Calculations on a Si atom (bonded to 3 H and N, and to O of the surface) of intact adsorbed trisilylamine on bare a-InGaZnO4 (coverage 0.86 per nm²) with PBEsol ΔSCF on r2SCAN+rVV10 geometries (remark: not checked against measurements; one small patch, and a learned potential made the glass; at best metastable, as a reacted form is lower) yield a Si 2p3/2 core-electron binding energy shift (ΔCEBE) relative to Si attached to 3 H and N in an isolated SiH3(NSi2H6) molecule of -0.49 eV.
Calculations on one CO2 molecule in a-SiO2 (normal density, bond-switching model) with transition-state theory on PBE0-D3(BJ) on r2SCAN+rVV10 geometries (remark: not checked against measurements; the glass is a bond-switching model; may hold only below about 10^4 Pa; uncertain by an order of magnitude or more; a real film may be far more permeable) yield a decadic logarithm of the gas permeability coefficient in mol/(m s Pa), low-concentration limit, 25 °C, median of 5 model cells of -29.7.
Calculations on the band of the Ge-H stretch of GeH bonded to three Ge (2 modes per cell) at the reacting site after the step Ge-H* + MoO2Cl2 → Ge-MoO2Cl* + HCl on 2×1-reconstructed (100) face of germanium with one hydrogen atom chemisorbed on every dimer atom (1.3 nm² cell) with r2SCAN+rVV10 (remark: the product may have lower forms) yield an average length of the stretching bonds of 1.537 angstrom and a bond-parallel Cartesian force constant k∥ between the two bonded atoms of 15.4 eV/Å².
Calculations on a surface Si atom (bonded to 3 Si, and to N of the adsorbate; 0.4 Å below the adsorbate-free surface's top heavy atom) beside intact adsorbed HNMe2 on bare Si(100) in the p(2×2) buckled-dimer reconstruction (coverage 0.85 per nm²) with r2SCAN+rVV10 yield a minimum Si–Si bond length of 2.36 angstrom, a maximum Si–Si bond length of 2.41 angstrom and a silicon–nitrogen bond distance to the adsorbate of 1.94 angstrom.
With transition-state theory on r2SCAN+rVV10, we obtain for the reaction [C5H9O2]* + HfCp(NMe2)3 → NMe2* + [C5H9O2]Hf(C5H5)(NMe2)2* (HfCp(NMe2)3 = (cyclopentadienyl)tris(dimethylamido)hafnium) at a full inhibitor layer of pivalic acid (bound by tBuCOOH → C5H9O2* + ½ H2; 3.8 per nm²) on bare Ru(0001) slab (1.57 nm² cell, gas at 10 Pa) (remark: not checked against measurements; from a constrained structure, not a true saddle; with estimated vibrations) a log10 of the pre-exponential factor for the reaction from the adsorbed state in s⁻¹ at 250 °C of 8.4 and a log10 of the first-order rate constant for reaction of the adsorbed species, in s⁻¹, at 250 °C of -29.6.
Calculations on tetrakis(ethylmethylamido)hafnium adsorbed on a full inhibitor layer of butanethiol (bound by BuSH + OH* → C4H9S* + H2O; 3.3 per nm²) on amorphous HfO2 with 6.7 OH per nm² (1.19 nm² cell, gas at 10 Pa) with transition-state theory on ωB97M-V//r2SCAN+rVV10 (remark: not checked against measurements; one patch of a glass that a learned potential made; with estimated vibrations) yield a log10 of the equilibrium fractional coverage of the molecular (non-dissociated) precursor state at 250 °C, ignoring its reactions of -8.0.
Calculations on interstitial O (O_i) diffusion in TiSi2 (space group Fddd, No. 70) (at the highest saddle for diffusion in three dimensions, O next to 3 Si and 1 Ti) with r²SCAN yield a QTAIM atomic charge q(O) of -1.69 e and an O Bader volume of 10.1 Å³.
Calculations on the reaction AlH2* + F* → Al vacancy + AlH2F(g) at a top Al atom (originally bonded to 3 O and 3 F) on fluorine-passivated α-Al2O3(0001) with 15.3 fluorine atoms per nm² (1.37 nm² cell) with HSE06-D3(BJ)//r2SCAN+rVV10 (remark: not checked against measurements) yield an energy change on desorption of the etch product of 3.86 eV.
Calculations on the removal of one surface atom as SiBr3(g) on initially bare Si0.5Ge0.5(100), with buckled dimers (p(2×2)), after adsorbing 13.1 Br per nm² (1.23 nm² cell) with rev-vdW-DF2//r2SCAN+rVV10 (remark: not checked against measurements; a rebuilt layer, which a real surface needn't reach; an upper bound; one random arrangement of the alloy) yield a ΔE_rem (minimum over sites found, any ligands supplied by the surface) of 2.33 eV.
Calculations on atomic O adsorbed on Mo(110) precovered with 11.4 O per nm² (1.75 nm² cell) with r2SCAN+rVV10//rev-vdW-DF2 (remark: the same calculation in rev-vdW-DF2 missed its lab check on clean surfaces; the layer rearranges into a lower form than its reference; the clean surface's cell may differ in width) yield a change in adsorption energy relative to the clean surface (positive = weaker binding) of 0.80 eV.
Calculations on CH3C(CH2)CH2* dissociation to CH3C(CH)CH2* + H* on the NiAl(110) surface exposing both Al and Ni with harmonic transition-state theory on r2SCAN+rVV10//rev-vdW-DF2 (remark: the same calculation in rev-vdW-DF2 missed its lab check on barriers) yield a decadic logarithm of the forward rate coefficient in s⁻¹ at 200 °C of 7.3, a decadic logarithm of the forward rate coefficient in s⁻¹ at 300 °C of 8.1, a decadic logarithm of the forward rate coefficient in s⁻¹ at 400 °C of 8.8 and a common logarithm of the rate constant of the back reaction in s⁻¹ per site, at 300 °C and unit coverages of 6.0.